HSE06 on r2SCAN geometries gives the antiphase boundary on (112) in AlN (F-43m) (after sliding sideways from the ideal structure, mean of two inequivalent boundaries) (remark: not checked against measurements; the two boundaries charge each other, so it depends on their spacing) a fault energy per unit area of 6505 mJ/m².